Computed values

gaseous Mo(CH3O)Br3 by ωB97M-V//ωB97X-D3(BJ) (remark: the singlet is spin-contaminated, so the true gap may be twice this) → singlet–triplet energy difference (singlet minus triplet) 34.2 kJ mol⁻¹
gaseous ReCl4I by r2SCAN-D4//ωB97X-D3(BJ) (remark: the singlet is spin-contaminated, so the true gap may be twice this; strong spin-orbit coupling is left out) → singlet–triplet energy difference (singlet minus triplet) 33.0 kJ mol⁻¹